| Compound | Symmetry | Functional | Cell volume per atom [Å³/atom] |
|---|---|---|---|
| Mo3CP2 | R32 | GGA-PBEsol | 12.8 |